First-principles data

1. Ge₂BiSbTe₅(010) (space group Cm, #8), slab thickness = 6.2 Å: DFT (PBE) mean nearest-neighbour distance 2.793 angstrom, slab thickness between the outermost nuclei 3.620 angstrom, shortest interatomic distance d_min 2.731 angstrom
2. Li3GdAg4 (space group Im-3m): DFT (PBEsol) mean atomic volume 18.5 Å^3/atom
3. HfTiO4, (100) film, about 8 Å thick, with Se for the outermost O: r2SCAN meta-GGA E_vac − E_VBM 7.34 eV
4. RhPt(101) (space group P4/mmm, #123), slab thickness = 15.8 Å: r2SCAN+SOC near-Fermi-level density of states (DOS, window half-width ≈ 0.2 eV) 1.685 states/eV per atom
5. HfW₂TiO₈ (space group Cmmm, #65), N_O (next to 1 Hf and 2 W), sublattice concentration 1/16: RPBE (remark: doubtful: it includes the strain energy of another functional's geometry) substitutional energy 2.63 eV
6. B2 CoAl (space group Pm-3m), (110) surface, 10.1 Å film: DFT (PBE) near-Fermi-level density of states (DOS, window half-width ≈ 0.2 eV) 0.602 states/eV per atom
7. GeSe2 (space group P-3m1), sheet, 4 layers: r2SCAN meta-GGA (remark: doubtful) vacuum work function 5.80 eV
8. SnGeSe₄ (space group P2/m, #10), two-dimensional (2D) nanosheet, 2 monolayers: PBE+D3(BJ) cleaving energy 0.39 J m-2
9. Hf4C3N (space group Pm-3m): PW91 (remark: doubtful: it includes the strain energy of another functional's geometry) enthalpy of mixing ΔH_mix from the Fm3̄m end members HfC and HfN -60.69 meV/atom
10. alpha-cristobalite germanium dioxide (space group P4₁2₁2, #92): HSE03 theoretical minimum direct band gap 4.659 eV; vs measured: GeO2 (rutile, P42/mnm): band gap 4.68 eV
11. Sn₂Si₃C₄Ge (space group Cm, #8), neutral Ge_C (site 3 of 4), simulation box of 30 atoms: r2SCAN+rVV10+SOC near-Fermi-level density of states (DOS, window half-width ≈ 0.4 eV) 0.092 states/eV per atom
12. Tl₆Al₄Ga₂S₃Se₉ (space group Cm, #8): r2SCAN+D3(BJ) mean atomic volume 27.0 Å^3/atom